First-principles data

[r2SCAN+U+rVV10] Cs2LiVI6 in C2/m: formation energy = -1.26 eV/atom
[r2SCAN+rVV10] TbGdCs2Te4 in P-3m1, No. 164: formation energy = -1.66 eV/atom
[r²SCAN] Rh5Mg in Cmmm, No. 65: formation energy = -0.12 eV/atom
[r²SCAN] VNi15Al4 in P4/mmm: formation energy = -0.40 eV/atom
[r2SCAN+rVV10] C5H8LiNO4 in P2_12_12_1, No. 19: formation energy = -0.73 eV/atom
[r²SCAN] ZnCe2SrN4 in Cmcm, No. 63: formation energy = -1.24 eV/atom
[r²SCAN] Fe4Sb12Te in Im-3, No. 204: formation energy = 0.10 eV/atom
[r²SCAN] Rh3B2 in R-3c, No. 167: formation energy = -0.33 eV/atom
[r2SCAN+rVV10] C8H4KNO2 in P2_1/c, No. 14: formation energy = -0.38 eV/atom
[r2SCAN+rVV10] Sc2S2IBr in Pmm2, No. 25: formation energy = -1.99 eV/atom
[r2SCAN+U] WScBa2O6 in C2/m, No. 12: formation energy = -3.11 eV/atom
[r2SCAN+U+rVV10] CoNiCl4 in P2/m, No. 10: formation energy = -1.05 eV/atom
[r²SCAN] BiSnTi in Fddd, No. 70: formation energy = -0.16 eV/atom
[r2SCAN+rVV10] Rb2LiCmBr6 in Fm-3m, No. 225: formation energy = -1.98 eV/atom
[r2SCAN+rVV10] ZnGdRbSe3 in Cmcm, No. 63: formation energy = -1.62 eV/atom
[r²SCAN] AlPtTa in I4mm, No. 107: formation energy = -0.73 eV/atom